First-principles data

formula  space group  system  method  remark  result
CoSi2  Fm-3m  unsupported 0.71-nm-thick nanosheet with (100) faces, made, ordered array of 7.1 nitrogen adatoms per nm² on the upper face of 5 atomic layers ending in silicon on both sides  r²SCAN  -  z(N) − z(highest film atom) 0.86 Å; shortest N–Si adsorbate–substrate distance 1.76 Å
NbAs  I41md  unsupported 1.77-nm-thick nanosheet with (001) faces, made, thickness: 12 atomic layers, termination: asymmetric (Nb on top), adsorbate: N (ordered, top side only), coverage: 8.3 atoms/nm²  r²SCAN  -  z(N) − z(highest film atom) 0.97 Å; shortest N–Nb adsorbate–substrate distance 1.99 Å
Ru  P63/mmc  unsupported 1.17-nm-thick nanosheet with (10-10) faces, made, 10 atomic planes, Ru termination top and bottom with bulk-truncated d12 = 0.78 Å, ordered N adsorption on the top side, coverage 8.7 atoms/nm²  r²SCAN  magnetic here, unlike the bulk, perhaps spuriously  z(N) − z(highest film atom) 0.86 Å; shortest N–Ru adsorbate–substrate distance 1.91 Å
RuAl  Pm-3m  unsupported 1.12-nm-thick nanosheet with (111) faces, made, ordered array of 6.5 nitrogen adatoms per nm² on the upper face of 13 atomic layers ending in aluminum on both sides  r²SCAN  the adsorbed layer is unstable against desorbing as molecules  z(N) − z(highest film atom) 0.33 Å; shortest N–Ru adsorbate–substrate distance 1.89 Å; shortest N–Al adsorbate–substrate distance 2.14 Å
Al3Sc  Pm-3m  unsupported 0.72-nm-thick nanosheet with (110) faces, made, ordered array of 4.2 nitrogen adatoms per nm² on the upper face of 5 atomic layers ending in aluminum on both sides  r²SCAN  -  z(N) − z(highest film atom) 0.28 Å; shortest N–Al adsorbate–substrate distance 1.75 Å
Cu  Fm-3m  free-standing 1.24 nm thick (111) film, 6 atomic layers, with 9 N atoms/nm² adsorbed in an ordered layer on the top face  r²SCAN  the adsorbed layer is unstable against desorbing as molecules  z(N) − z(highest film atom) 0.99 Å; shortest N–Cu adsorbate–substrate distance 1.82 Å
NiAl  Pm-3m  unsupported 1.29-nm-thick nanosheet with (100) faces, made, ordered array of 6.1 nitrogen adatoms per nm² on the upper face of 9 atomic layers ending in aluminum on both sides  r²SCAN  -  z(N) − z(highest film atom) 0.51 Å; shortest N–Al adsorbate–substrate distance 2.09 Å; shortest N–Ni adsorbate–substrate distance 2.11 Å
Rh  Fm-3m  unsupported 1.14-nm-thick nanosheet with (100) faces, made, 6-atomic-layer slab, ordered N adsorption on the top side at a coverage of 6.9 × 10¹⁴ atoms/cm²  r²SCAN  -  z(N) − z(highest film atom) 0.65 Å; shortest N–Rh adsorbate–substrate distance 2.01 Å